Task: estimate the r2SCAN meta-GGA result for cubic Ge₃N₄ [No. 220] (remark: doubtful: it includes the strain energy of another functional's geometry).
Answer: total-energy difference E − E_P63/m 57.67 meV/atom

Task: estimate the SCAN result for willemite-II N₄Si₃ (remark: doubtful: it includes the strain energy of another functional's geometry).
Answer: total-energy difference E − E_P63/m 96.41 meV/atom

Q: What does WC give for cubic tin nitride (Sn₃N₄) [No. 220] (remark: doubtful: it includes the strain energy of another functional's geometry)?
A: The total-energy difference E − E_P63/m is 7.14 meV/atom.

Q: What does GGA-PBE give for cubic tin arsenide (Sn₃As₄) [No. 227]?
A: The total-energy difference E − E_P63/m is -18.40 meV/atom.